Simulation summary

compound & space group & case & theory & remark & result \\
\hline
MoSSe & - & freestanding sheet & WC & - & computed widest gap near the Fermi level 1.504 eV; computed gap between filled and empty levels 1.504 eV \\
ZrTi$_{2}$C$_{3}$ & P$\bar{3}$m1 & - & optB88-vdW & - & density of states within about 0.4 eV of the Fermi level 0.162 states/eV per atom \\
InAlSb2 & P-4m2 & neutral In-on-Sb antisite, 32-atom cell, from the pure elements & MACE-MPA-0 (machine-learned potential) & - & formation energy 1.1 eV \\
InVC$_{2}$ & R3m & - & PET-OMat-S (machine-learned potential) & - & elastic constant C44 28.57 GPa; Poisson's ratio (Hill average) 0.360; longitudinal speed of sound in a polycrystal 5.795 km/s; transverse speed of sound in a polycrystal 2.707 km/s; elastic Debye temperature 375.4 K \\
ordered In$_{0.5}$Ga$_{0.5}$S & R3m & freestanding sheet, 1L & LDA & doubtful & electron affinity 4.7 eV \\
ZrO$_{2}$ (zirconia) & - & (010) surface slab, thickness ≈ 8 Å, W substituted for the outermost Zr & GGA-PBE & - & ionization energy 5.5 eV \\
rock-salt lanthanum antimonide & Fm$\bar{3}$m & V$_{\mathrm{La}}^{0}$ center, 32-site supercell, μ_La at the La-rich limit & r2SCAN+rVV10 & doubtful: it includes the strain energy of another functional's geometry & formation energy 6.4 eV \\
Pb$_{3}$SnO$_{4}$ & Pm & freestanding sheet, 2L & LDA & doubtful & ionization energy 5.2 eV \\
Au & - & (311) film, about 12 Å thick, with Al for the outermost Au & GGA-PBEsol & - & work function 4.7 eV \\
NbP & P-6m2 & (11-20) surface, 6.7 Å film & GGA-PBEsol & - & work function 4.0 eV \\
CdIn$_{2}$ & C2/m & (001) slab, 15.2 Å slab & GGA-PBEsol & doubtful & density of states within about 0.2 eV of the Fermi level 0.390 states/eV per atom \\
SnPb$_{3}$SSe$_{2}$Te & Pmmm & - & GGA-PBEsol & - & density 7.748 g/cm³; mean distance to the nearest neighbour 2.990 Å; lattice constant a 4.298 Å; lattice constant b 6.122 Å; lattice constant c 8.615 Å; mean distance from Pb to its 6 nearest neighbours 3.059 Å \\